Computed values

LAK on r2SCAN geometries run on cubic SiC (3C, F-43m) doped with 7.6×10²⁰ cm⁻³ Al (1.56% of the Si sites), periodic array of neutral dopants, at the undoped r2SCAN lattice, no spin-orbit coupling (remark: not checked against measurements) finished: dopant scattering potential for holes (rms matrix element times cell volume, between states 0.62 Å⁻¹ apart and 0.14 eV from the band edge) = 20 eV Å³
HSE06 run on diamond cubic Si (space group Fd-3m), Zn on Si's site, charge -1, spin 1/2, about Cs symmetry, nucleus: Si with 4 Si at 2.36 Å, 5.94 Å from the atom with the most spin, mean of 2 alike finished: net spin on the atom (in its Voronoi cell) = 0.030 electrons, net s spin on the atom (in its PAW sphere) = 0.002 electrons, net p spin on the atom (in its PAW sphere) = 0.012 electrons, net d spin on the atom (in its PAW sphere) = 0.001 electrons
r2SCAN run on amorphous InZnO_x (In/Zn = 1/5), In atom (bonded to 5 O; 3.55 Å from the defect) at an O vacancy holding two H (charge 0; as two H on metals; the missing O was bonded to 3 In; nearest metals In at 2.0 Å, In at 2.3 Å, In at 2.8 Å, Zn at 3.5 Å and Zn at 3.6 Å) (remark: not checked against measurements; a learned potential made the glass; with the core hole its sign may differ) finished: initial-state In 1s binding-energy shift (relative to its element's mean in the defect-free film) = -0.10 eV, initial-state In 1s binding-energy shift (relative to the same atom without the defect) = 0.01 eV
HISS run on an O vacancy in amorphous In-Ga oxide (In:Ga = 1:2), 180-atom sample no. 8 (remark: a learned potential made the glass; not checked against measurements; corrected for the glass's own relaxation) finished: transition level below conduction band (+2/0, between each charge's most stable site) = 0.17 eV
harmonic transition-state theory on optB88-vdW//rev-vdW-DF2 run on dissociation of adsorbed SiH3N(CH3)2 into adsorbed SiH2N(CH3)2 and H on O-covered, Si-terminated tetragonal MoSi2(112) (12.1 O nm⁻²), 1.24 nm² cell (remark: the same calculation in rev-vdW-DF2 missed its lab check on clean surfaces' barriers; the surface itself rearranges; the layer has a lower arrangement that the search missed; may include a further rebuilding of the surface; may be too fast, as any rise to the separated fragments isn't counted) finished: log10 of the forward rate constant in s⁻¹ (200 °C) = -0.9, log10 of the forward rate constant in s⁻¹ (300 °C) = 1.6, log10 of the forward rate constant in s⁻¹ (400 °C) = 3.4
optB88-vdW//r2SCAN+rVV10 run on amorphous WO3 with 4.1 × 10¹⁴ OH/cm² (model of W native oxide), reaction O-H* + Ru(EtCp)2 → O-Ru(EtCp)* + EtCpH (Ru(EtCp)2 = bis(ethylcyclopentadienyl)ruthenium) at a full inhibitor layer of butylphosphonic acid (bound by BuPO3H2 + OH* → PC4H10O3* + H2O; 1.4 per nm²), 1.46 nm² cell (remark: not checked against measurements; from a constrained structure, not a true saddle; its electronic state is in doubt; one patch of a glass that a learned potential made) finished: activation barrier (from the adsorbed state) = 1.08 eV
r2SCAN ΔSCF on r2SCAN+rVV10 geometries run on hydroxyl-covered monoclinic HfO2(-111) with OH densities of 2.3 nm⁻² (terminal) and 2.3 nm⁻² (bridging), C atom (in C2F3O2; bonded to 3 F and C) of reacted CF3COOH (split into C2F3O2 (on Hf) and H (on O)), coverage 0.76 per nm² (remark: not checked against measurements; other products may be lower) finished: core-level C 1s binding-energy shift (relative to C bonded to 3 F and C in gaseous CF3COOH) = -1.43 eV, initial-state part of the C 1s shift (relative to C bonded to 3 F and C in gaseous CF3COOH) = -0.28 eV, final-state (screening) part of the C 1s shift (relative to C bonded to 3 F and C in gaseous CF3COOH) = -1.15 eV
scalar-relativistic PBE0 run on an isolated pair of neutral Be and Cu atoms, lowest electronic state found, classical scattering by the repulsive part of the potential, by centre-of-mass energy (remark: not checked against measurements) finished: momentum-transfer cross section (at 100 eV) = 1.69 Å², momentum-transfer cross section (at 300 eV) = 0.915 Å², momentum-transfer cross section (at 1000 eV) = 0.384 Å², momentum-transfer cross section (at 3000 eV) = 0.153 Å²
r2SCAN with HSE06 band edges run on Al7BN8 (space group Cm), Ge on Al's site, an ordered alloy, on the 4b site with 4 N neighbours at a mean 1.88 Å, with the pure elements as reservoirs (remark: a lower state may be missing; not checked against measurements) finished: formation energy with Fermi level in mid gap = 2.78 eV, most stable charge with Fermi level in mid gap = 1 e
DD-RSH-CAM run on alpha-silicon nitride, palladium at an interstitial site (remark: a lower state may be missing; less sure for a partly filled d or f shell; the carriers may be the host's own; a charge may not be stable; this method missed its lab check) finished: transition level above valence band (-2/-4) = 6.66 eV, transition level below conduction band (-2/-4) = 0.59 eV
HSE06-D3(BJ)//r2SCAN+rVV10 run on alpha-cristobalite SiO2(101) with 4.9 surface OCH3 sites/nm², reaction aniline → C6H6N(CH3)* + H* (in which the surface's O-C bond parts, with what it took from the surface in brackets), 1.63 nm² cell (remark: not checked against measurements; a product has no bond to the surface, and might desorb) finished: reaction energy (from the separated reactants to the adsorbed products) = -1.08 eV
r2SCAN run on germanium (space group #227), nickel replacing germanium at the Shockley partial of 30° character, Burgers vector 1/6⟨112⟩, line along ⟨110⟩, glide plane (111), core structure: glide set, with its core atoms paired along the line, one defect per 16.1 Å of line (remark: not checked against measurements) finished: transition level above the bulk valence band (0/-1, in the bulk) = 0.09 eV